crystal; symmetry; case; functional; result
tetragonal ZnSnO2; No. 99; -; MACE-MPA-0+D3(BJ) (machine-learned potential); V/N 17 Å^3/atom
SrSn2; P4332; -; PBE; N(E) within ~0.4 eV of E_F 0.268 states/eV per atom
orthorhombic In3P2As; No. 25; (001) biaxial strain, ε = +2%; PET-OMat-S+D3(BJ) (machine-learned potential); "strain energy E_s 4.964 meV/atom; average in-plane stress (tensile positive) 1.480 GPa"
trigonal HgCd3S4; No. 156; -; HSE06@PBE; calculated band-gap energy 1.3 eV
NbWSe2Te2; P3m1; -; PBE+D3(BJ); enthalpy of formation -0.4 eV atom⁻¹
monoclinic Ge2CO6; No. 5; -; PBEsol; electron effective mass m* 0.52 m_e
MgCdS2; P3m1; at 8 GPa; PBE; calculated band-gap energy 2.4 eV
ScGe2SbTe5; P3m1; -; vdW-DF-cx; enthalpy of formation -0.4 eV atom⁻¹